amorphous Al-Ba-Si-O-N (cation ratio Al:Ba:Si = 62:20:18, N/(N+O) = 0.34) was studied in r2SCAN+rVV10 (remark: a learned potential made the glass; this method failed its lab check; its conductivities tend to be low), where its Allen-Feldman thermal conductivity (600 K) equals 1.05 W/(m K).